First-principles data

| compound | case | functional | remark | areal density of Zr(film)–Ti(electrode) contacts [per nm²] | min. contact length (film Zr to electrode Ti) [angstrom] | average Zr–Ti contact length (Zr in the film, Ti in the electrode) [angstrom] |
|---|---|---|---|---|---|---|
| a shorted capacitor of polar (Pca21) Hf0.5Zr0.5O2 (001) between N-ended TiN(111) electrodes | 8 cation planes thick, ordered alloy, rock-salt TiN strained to fit the film, abrupt single-domain model, polarization counted from cubic fluorite, with 1 O removed for each outermost cation at its top interface, polarized toward the top interface, at the interface that the polarization points away from | r²SCAN+rVV10 | not checked against measurements; an electrode reconstructed | 3.8 | 3.28 | 3.49 |